Simulation summary

Crystal, Symmetry, Case, Method, Remark, Result
amorphous In-Ga oxide (In:Ga = 1:1), -, "O atom (bonded to 2 In and 1 Ga; 3.20 Å from the defect) at an O vacancy (charge +2; the missing O was bonded to 3 In and 1 Ga; nearest metals In at 2.3 Å, Ga at 2.4 Å, In at 2.6 Å, In at 2.8 Å and In at 3.8 Å)", LAK on r²SCAN geometries, such values missed their lab check; a learned potential made the glass, quadrupole coupling C_Q of ¹⁷O 4.39 MHz
In atom dissolved interstitially in amorphous Zr₂Al₂O₇, -, "charge +3, mean over cells", HSE06 on r²SCAN geometries, not checked against measurements; a learned potential made the glass; a lower path may be missing, barrier to migrate 10 Å from its lowest site 3.87 eV
tetragonal Ru₂Al₃, I4/mmm, "Al vacancy migration, self-diffusion, rich limits set by the pure elements or spontaneous vacancies, ignoring other compounds", PBEsol on r²SCAN geometries, the same calculation in r2SCAN missed its lab check; an upper bound; diffusion in real samples may be far faster, activation energy of diffusion with equilibrium vacancies (Ru-rich) 2.84 eV; activation energy of diffusion with equilibrium vacancies (Al-rich) 3.96 eV
non-crystalline Ga-Zn oxide of metal composition Ga:Zn = 2:1, -, "Ga atom (bonded to 5 O; 3.87 Å from the defect) at an O vacancy with one H 3.5 Å away (charge -1; as H on metal; the missing O was bonded to 2 Ga and 1 Zn; the metals nearest to the vacant site are Ga at 1.3 Å, Ga at 1.8 Å, Zn at 2.1 Å, Ga at 3.2 Å and Ga at 3.5 Å)", r²SCAN, such values missed their lab check; a learned potential made the glass; metals trap two of the electrons, quadrupole coupling C_Q of ⁷¹Ga 20.5 MHz; field-gradient asymmetry η 0.39
bare rutile GeO2(110), -, "ordered monolayer of the thiol C8H18S (R-SH → RS* + H*, R = octyl, H* on a surface anion), 3.74 molecules per nm², 2 per cell", rev-vdW-DF2, this kind of calculation missed its lab check; sensitive to the slab's thickness; such tilts were far too large, mean tilt of the tails from the surface normal 51 degrees
adsorbate-free wurtzite-structure ZnO(101̄0), -, "ordered monolayer of the thiol C6H6S (R-SH → RS* + H*, R = phenyl, H* on a surface anion), 3.98 molecules per nm², 2 per cell", BEEF-vdW on rev-vdW-DF2 geometries, not checked against measurements, "reaction energy per molecule (from the uncoated surface and the gas, negative if favourable) -1.88 eV"
slab of GaN with SiO₂-covered polar faces, -, "Si atom (bonded to 2 O at 1.64 to 1.67 Å, 1 N at 1.79 Å and 1 Ga at 2.48 Å; 1.4 Å from the defect's centre; 1.1 Å into the amorphous SiO2 from the interface at the N face (000-1) of GaN) at an O vacancy (charge 0; 1.7 Å into the amorphous SiO2 from the interface at the N face (000-1) of GaN) in a stack", PBEsol ΔSCF on HSE06 geometries, atoms' shifts narrowly missed their lab check; one small model of the interface; the frozen core made Si's shifts 12% too large in test molecules, core-level Si 2p binding-energy shift (relative to the mean line inside the amorphous SiO2 without the defect) -0.94 eV; initial-state part of the Si 2p shift (relative to the mean line inside the amorphous SiO2 without the defect) 0.18 eV; final-state (screening) part of the Si 2p shift (relative to the mean line inside the amorphous SiO2 without the defect) -1.12 eV
single In adatom at a close-packed step of fcc Co(100), -, -, transition-state theory on RPBE, the same calculation in r2SCAN+rVV10 missed its lab check on barriers, rate per path of hopping on the terrace (25 °C) 8.4e+08 s⁻¹; rate per path of hopping on the terrace (100 °C) 4e+09 s⁻¹; rate per path of hopping on the terrace (250 °C) 2.3e+10 s⁻¹; rate per path of hopping on the terrace (400 °C) 6.2e+10 s⁻¹